Task: estimate the r2SCAN result for TaMoSi (space group #62).
Answer: density of states within about 0.4 eV of the Fermi level 0.624 states/eV per atom

Task: estimate the r2SCAN+rVV10 result for a neutral germanium-site vacancy (VGe) (next to 3 Co, 2 Ge and 6 Pd) in PdCoGe (space group #189) (27-atom cell) (remark: not the ground state).
Answer: density of states within about 0.4 eV of the Fermi level 0.444 states/eV per atom, spin polarisation near the Fermi level -46.90 % and largest spin moment on one atom 1.876 μB